DFT results

Crystal	Case	Theory	Remark	Segregation energy from the seventh atomic layer to the top atomic layer (negative if favourable) [eV]	Segregation energy from the seventh atomic layer to the third atomic layer (a fourfold site) (negative if favourable) [eV]	Segregation energy from the seventh atomic layer to the third atomic layer (a threefold site next to one anion) (negative if favourable) [eV]	Segregation energy from the seventh atomic layer to the fifth atomic layer (negative if favourable) [eV]
clean GaAs(001)(2×4)-β2	neutral O atom on As's site, surface cell area 2.55 nm²	rev-vdW-DF2//r2SCAN+rVV10	r2SCAN+rVV10 missed its lab check; includes a rearrangement of the surface; the dopant has lost some of that site's bonds	-0.33	-0.48	-0.82	-0.29